- ReSSe [No. 160]: LDA+SOC density of states within about 0.2 eV of the Fermi level 0.689 states/eV per atom, mean Fermi velocity 3.401 10⁵ m/s
- TaSi2, thin (0001)-oriented layer, ~9 Å thick, outermost Ta replaced by Nb: DFT (PBE) density of states within about 0.2 eV of the Fermi level 0.715 states/eV per atom
- NbZrCN [P4/mmm]: DFT (PBEsol) density of states within about 0.2 eV of the Fermi level 0.358 states/eV per atom, mean Fermi velocity 7.902 10⁵ m/s
- hexagonal close-packed Sr: DFT (PBE) density of states within about 0.2 eV of the Fermi level 1.372 states/eV per atom, mean Fermi velocity 2.497 10⁵ m/s
- Ru2IrCo [I4/mmm], (100) surface, 3.7 Å film: DFT-LDA density of states within about 0.2 eV of the Fermi level 1.989 states/eV per atom
- CSi2 [No. 164]: rev-vdW-DF2 density of states within about 0.2 eV of the Fermi level 0.206 states/eV per atom
- AgCuSn [No. 139]: DFT (PBEsol) density of states within about 0.2 eV of the Fermi level 0.312 states/eV per atom
- Ti2VN3 [No. 139]: DFT (PBEsol) density of states within about 0.2 eV of the Fermi level 0.550 states/eV per atom
- TlInBi2(100) surface [No. 51], thickness t = 7.2 Å: revPBE (remark: doubtful) density of states within about 0.2 eV of the Fermi level 0.577 states/eV per atom
- CaCo2As2, (101) film, about 7 Å thick (on the ordered crystal's own axes), with Sb for the outermost As: DFT-LDA density of states within about 0.2 eV of the Fermi level 0.751 states/eV per atom
- AuCuSn2(001) surface [No. 58], thickness t = 4.4 Å: DFT (PBE) (remark: doubtful) density of states within about 0.2 eV of the Fermi level 0.562 states/eV per atom
- PtSn4(001) surface [No. 68], thickness t = 9.6 Å: DFT (PBEsol) density of states within about 0.2 eV of the Fermi level 0.554 states/eV per atom
- NiSe [R3m]: DFT (PBE) density of states within about 0.2 eV of the Fermi level 0.518 states/eV per atom
- L12 CeAl3: r2SCAN meta-GGA (remark: doubtful) density of states within about 0.2 eV of the Fermi level 1.477 states/eV per atom, mean Fermi velocity 2.120 10⁵ m/s
- CoNi3Si4, thin (100)-oriented layer, slab thickness of about 8 Å, indexed in the ordered cell, Si atoms nearest the surface replaced with Al: RPBE density of states within about 0.2 eV of the Fermi level 0.681 states/eV per atom
- HfTe2 [No. 164], nanosheet, number of layers: 2: SCAN density of states within about 0.2 eV of the Fermi level 0.235 states/eV per atom